Simulation summary

melilite-type La2Be2GeO7 / r²SCAN / rms displacement along one axis at 0 K (La) 0.032 Å / rms displacement along one axis at 0 K (Be) 0.059 Å / rms displacement along one axis at 0 K (Ge) 0.033 Å / rms displacement along one axis at 0 K (O) 0.055 Å